Q: What does r2SCANh give for the calcium tantalum nitride CaTa2N4 [No. 40]?
A: The calculated smallest direct band-gap energy E_g,dir is 2.17 eV, the mass per unit volume is 9.08 g/cc and the decomposition energy (negative if stable) is -31 meV/atom.

Task: estimate the r2SCAN meta-GGA result for La4GeSbTe2 [P2/m].
Answer: net spin moment 0.00 μ_B/atom

Task: estimate the r2SCAN meta-GGA result for the (100) surface plane of intermetallic Mn8Ir [No. 139].
Answer: electron work function 3.71 eV

Task: estimate the r2SCAN meta-GGA result for the gadolinium yttrium oxide Gd3YO6 [No. 148] (remark: without scattering by spins).
Answer: phononic thermal conductivity κ_ph parallel to the crystallographic a axis at 300 K from the BTE at the r2SCAN level 10.47 W/(m·K), lattice thermal conductivity along the b axis at 300 K (BTE, r2SCAN) 10.47 W/(m·K), lattice thermal conductivity along the c axis at 300 K (BTE, r2SCAN) 9.54 W/(m·K), r2SCAN-BTE orientationally averaged lattice thermal conductivity at 300 K in the isotopically pure limit 10.22 W/(m·K) and largest eigenvalue of κ_lat (r2SCAN, phonon BTE, T = 300 K) 10.47 W/(m·K)

Q: What does phonons at Γ and the response to a field (r2SCAN+rVV10) give for the bismuth scandium selenide Bi3ScSe6 [No. 11]?
A: The ε_static as supplied to AMSET is 45.0 and the effective POP energy is 18 meV.

Q: What does r2SCAN meta-GGA give for intermetallic Zr4Ga5 [No. 139]?
A: The formation enthalpy is -0.55 eV per atom.

Q: What does phonons alone in r2SCAN, at 300 K give for the yttrium zirconium nitride YZr2N3 [No. 164]?
A: The electron mean free path λ at 300 K (r2SCAN, with any SOC correction) is 6.4 nm and the phonon-limited electrical resistivity at 300 K (r2SCAN, including any spin-orbit correction) is 18.89 μΩ·cm.

Task: estimate the r2SCAN meta-GGA result for the (114) surface of Lu3Cu4Si4 [Immm].
Answer: specific surface energy 1.66 J/m^2